First-principles data

Compound, Symmetry, Case, Theory, Remark, Result
aqueous-phase scission of the silicon–oxygen bond in Si(OSiH₃)F₂-OSiH₃ (a molecular model for SiO₂) by HCl, -, "microsolvated by 3 additional waters, 1 M etchant with its components preassociated, direct no-adduct channel other than the lowest identified", r2SCAN-D4/SMD//B3LYP-D4, this method missed its lab check, maximum Gibbs energy rise from the reactants or any minimum to a later transition state at 25 °C 100.5 kJ/mol
"ZrO₂:Si (antipolar Pbca, 6.25% of cation sites, adjacent cation planes ⊥ polar-phase b filled sequentially)", -, unstrained Zr₃₀Si₂O₆₄ supercell, r²SCAN, not checked against measurements, shortest cell edge in the pseudocubic setting 5.032 angstrom; middle pseudocubic lattice parameter 5.092 angstrom; largest of the three pseudocubic cell lengths 5.230 angstrom
clean GaAs(110) surface with an adsorbed Mo_3 cluster, -, "lowest-energy configuration found, surface reaction allowed", r2SCAN+rVV10, "this method missed its lab check; it reacts with the surface, and a lower structure may well be missing", "energy released per atom when isolated adatoms aggregate into the cluster (positive if exothermic) 1.12 eV; E_f/atom, referenced to the bulk metal 1.98 eV; mean adsorption energy per atom relative to free atoms (positive = exothermic) 4.01 eV"
regular Si-O bond near the interface of HfO2/SiO2 on Si(001), -, "1.7 Å into the amorphous SiO2 from interface 1, the upper (001) face of Si against SiO2, total charge 0, reaction: among the atoms of Si-O + H2, a step that breaks Hf-H and H-H and forms O-H and Si-H", r²SCAN, one path at one site in one model; not checked against measurements, energy of the final state relative to the initial state 2.03 eV
rutile MgF2, P42/mnm, interstitial P, HSE, a lower state may be missing; this method missed its lab check on levels, "E_ZPL (electron capture, initial charge +2) 4.85 eV; E_rel (e⁻ capture at q = +2) 2.36 eV; average phonon energy for electron capture in charge state +2 55 meV; Huang–Rhys factor (lower bound) for electron capture in the +2 charge state 42.8; classical electron capture barrier ΔEb (initial charge +2) 0.66 eV; PL peak position for radiative electron capture by the +2 charge state 2.49 eV"
gas-phase dissociation InH(OMe)2 → In(OMe)2 + H, -, -, r2SCAN-D4//ωB97X-D3(BJ), not checked against measurements, energy required to break the bond at T = 0 K 2.67 eV
diamond cubic Si, Fd-3m, "C on Si's site next to interstitial Co, charge 0, spin 1/2, about C2v symmetry, nucleus: Si with 4 Si at 2.33 to 2.40 Å and 1 Co at 2.34 Å, 2.34 Å from the atom with the most spin, mean of 2 alike", PBEsol on HSE06 geometries, -, ∫(ρ↑ − ρ↓) dV over the atom's Voronoi cell 0.032 electrons
wurtzite zinc oxide, "P6₃mc, no. 186", "Ag_Zn, charge +1, spin 1, about Cs symmetry, nucleus: Zn with 4 O at 1.95 to 2.03 Å, 3.24 Å from the atom with the most spin", HSE, -, quadrupole coupling constant of ⁶⁷Zn 15.1 MHz; EFG asymmetry parameter η 0.18; ∫(ρ↑ − ρ↓) dV over the atom's Voronoi cell 0.003 electrons; Ns↑ − Ns↓ in the atom's PAW sphere -0.003 electrons; net p-electron spin within the atom's projector augmented-wave sphere -0.002 electrons; d-orbital spin population in the atom's PAW sphere 0.008 electrons
tantalum nitride, "P6̄m2, no. 187", "WC prototype, [21̄1̄0] compression, all other stresses zero", r²SCAN, -, transverse strain along [0001] at 0.8% compressive strain 0.1 %; transverse strain along [0001] at 2% compressive strain 0.3 %; transverse strain along [0001] at 4% compressive strain 0.6 %; transverse strain along [0001] at 6% compressive strain 0.9 %; transverse strain along [0001] at 8% compressive strain 1.3 %; transverse strain along [0001] at 10% compressive strain 1.6 %
reaction Al(acac)I2* → AlI2* + acac* on Al-terminated θ-CuAl2(001), -, acac: acetylacetonate, rev-vdW-DF2, this method missed its lab check; DFT didn't follow the whole path, transition-state energy relative to the gas-phase reactant -1.31 eV
Ge vacancy near the interface of SiO2 on relaxed Si0.75Ge0.25(001), -, "7.9 Å deep in Si₀.₇₅Ge₀.₂₅ from interface 1, site coordinated by 1 Ge and 3 Si", HSE, one site in one model; not converged with the cell's size; this method missed its lab check; includes rebonding, position of the vertical -1 → -2 level above the top of the valence band of Si₀.₇₅Ge₀.₂₅ 1.06 eV; relaxation energy after the vertical transition from charge -1 to -2 0.26 eV; position of the vertical -2 → -1 level above the top of the valence band of Si₀.₇₅Ge₀.₂₅ 0.54 eV; relaxation energy after the vertical transition from charge -2 to -1 0.27 eV; ΔQ = (Σ mi ΔR_i²)^½ between charge states -1 and -2 3.6 amu^½ Å
gas-phase reaction MoCl5(NHMe) → MoCl5 + NHMe, -, -, a collision-limit estimate on ωB97M(2)//PBE0-D3(BJ), not checked against measurements, common logarithm of an upper bound on the high-pressure-limit rate constant in s⁻¹ at 200 °C 0.5; common logarithm of an upper bound on the high-pressure-limit rate constant in s⁻¹ at 300 °C 3.7; common logarithm of an upper bound on the high-pressure-limit rate constant in s⁻¹ at 400 °C 6.0
pyridine adsorbed on amorphous InGaZnO4 with 6.9 OH per nm², -, "coverage 0.86 per nm², intact", r2SCAN+rVV10, "one small patch, and a learned potential made the glass; the surface is metastable, as it has a lower form; a bond of the surface opens", shortest adsorbate–surface N–Zn distance 2.08 angstrom
beta-gallium oxide, -, "(V_Ga + Hᵢ) complex, lowest formation energy configuration for each q", HSE, the supercell may bias an open shell's anisotropy; not checked against measurements, thermodynamic transition level ε(-1/-2) relative to the valence band maximum at a hydrostatic volumetric strain of -1.5% 2.146 eV; thermodynamic transition level ε(-1/-2) relative to the valence band maximum at a hydrostatic volumetric strain of +1.5% 2.055 eV; thermodynamic transition level ε(-1/-2) relative to the valence band maximum under -2% biaxial strain in the (001) plane 2.051 eV; thermodynamic transition level ε(-1/-2) relative to the valence band maximum under +2% biaxial strain in the (001) plane 1.970 eV; (-1/-2) charge transition level above the VBM at -1% strain under uniaxial stress along [100] 2.157 eV; (-1/-2) charge transition level above the VBM at +1% strain under uniaxial stress along [100] 2.042 eV
Ti(OMe)4 adsorbed on bare Co(0001), -, "coverage 0.68 × 10¹⁴ cm⁻², molecular state", rev-vdW-DF2, -, shortest adsorbate–surface Ti–Co distance 2.27 angstrom
hydroxyl-terminated α-Al₂O₃(0001) (15.3 μ-OH/nm²), -, "band of the O-H stretch of OH bonded to two Al (the higher in wavenumber of 2 such; 3 modes per cell) at the reacting site before the step O-H* + HfI4 → O-HfI3* + HI, 1.4 nm² supercell", r2SCAN+rVV10, -, mean internuclear distance r of the bonds taking part in the stretch 0.957 angstrom; Cartesian interatomic force constant along the bond 51.1 eV/Å²
silicon–bromine bond cleavage by HF in aqueous media on a halogen-etched silicon surface modeled as a Si(SiH₃)₃–Br cluster, -, "microsolvated by 2 extra waters, 1 mol/L etchant, associative route", LC-ωPBE-D3(BJ)/SMD//B3LYP-D4, this method missed its lab check, maximum Gibbs energy rise from the reactants or any minimum to a later transition state at 25 °C 54.4 kJ/mol; log10 of the Eyring rate constant per bond (s⁻¹) at 25 °C and 1 M etchant 3.3
ordered Hf₀.₅Zr₀.₅O₂, "Pc, no. 7", "(C_O + N_O) complex, polar orthorhombic phase, Hf and Zr in alternate (001) planes, charge +1, on the O site with 2 Hf at 2.12 to 2.24 Å and 2 Zr at 2.15 to 2.26 Å and the O site with 2 Hf at 2.13 to 2.25 Å and 2 Zr at 2.13 to 2.26 Å, atom: Zr with 5 O at 2.04 to 2.28 Å, 1 N at 2.17 Å and 1 C at 2.20 Å, 2.2 Å from the defect", HSE06 ΔSCF on r2SCAN geometries, "such values missed their lab check, which had only other elements", Zr 3d core-level binding energy shift from the defect-free crystal -1.23 eV
a-Si₃N₄ surface bearing 4.3 NH₂ groups and 4.3 NH groups per nm², -, "inhibitor layer of acetic acid (bound by AcOH + NH2* → C2H3O2* + NH3), 1.16 nm² surface unit cell", rev-vdW-DF2//r2SCAN+rVV10, r2SCAN+rVV10 missed its lab check on layers' densities and losses; one patch of a glass that a learned potential made; the slab has a lower form, "full-layer coverage, until sites run out or further molecules gain over 0.6 eV less than the first 4.3 molecules per nm²"
Nb dopant on the Ti sublattice at the (100)-plane 180° domain wall in tetragonal BaTiO₃, -, "biaxially clamped to SrTiO₃ along a and b, defect charge state +1, located at (0.5, 0.5, 0.5) of the paraelectric parent cell, periodic wall area 65 Å² per defect", HSE06 on r2SCAN+rVV10 geometries, "not checked against measurements; uncorrected for its images' field, which can attract the wall", "binding energy of the defect to the domain wall, positive for attraction 0.001 eV; abs(ΔE) between the two domains 0.001 eV"
zincblende gallium phosphide, -, "Sb_Ga, charge state +2, free-carrier scattering neglected", HSE06 (partly with r2SCAN force constants) + T-matrix and Boltzmann transport, the same calculation in r2SCAN missed its lab check on dopants that give free carriers; the defect's scattering is probably a little low, 300 K lattice thermal conductivity at a defect density of 1E17 cm-3 114 W/mK; κL at 300 K with 1 × 10¹⁸ defects/cm³ 113 W/mK; lattice heat conductivity for 1 × 10¹⁹ defects per cubic centimeter at 300 K 103 W/mK; phonon thermal conductivity at 300 K and a defect density of 1 × 10²⁰ cm⁻³ 63.6 W/mK; lattice thermal conductivity at 300 K for a defect concentration of 1 × 10²¹ cm⁻³ 26.2 W/mK
ferroelectric Pca2_1 Hf₀.₅Zr₀.₅O₂(001) film sandwiched between W(110) electrodes under short-circuit conditions, -, "8 cation planes thick, ordered alloy, bcc W strained to fit the film, abrupt single-domain model, polarization counted from cubic fluorite, with 1/2 O added for each outermost cation at its top interface, polarized toward the top interface, at the interface that the polarization points away from", r2SCAN+rVV10, not checked against measurements, d_int (last cation plane of the film to first plane of the electrode) 2.78 angstrom; Δz_buckling (first electrode layer) 0.24 angstrom; Bader charge per unit area of the electrode half nearer the interface 3.19 e/nm²; average Bader charge of the film's outermost O atoms -1.26 e; maximum O–cation rumpling at the film's termination (positive for O outward) 1.48 angstrom
SiHCH₂CHCH₂* decomposition to CH₂CHCH₂* + SiH* on an Ni-terminated δ-Ni₂Si(100) slab with axes labelled so that b < a < c, -, -, optB88-vdW//rev-vdW-DF2, the same calculation in rev-vdW-DF2 missed its lab check, reaction barrier measured from the adsorbed reactant 0.70 eV
non-crystalline SiO₂ with 4.1 surface OH groups per square nanometer, -, "MoO2Cl2 adsorbed on a full inhibitor layer of pivalic acid (bound by tBuCOOH + OH* → C5H9O2* + H2O; 2.8 per nm²), lateral cell area 1.45 nm², under 10 Pa of gas", transition-state theory on HSE06-D3(BJ)//r2SCAN+rVV10, not checked against measurements; one patch of a glass that a learned potential made; the slab has a lower form; with estimated vibrations, "log10 of the equilibrium fractional coverage by the intact molecule at 400 °C, ignoring reactions -8.4"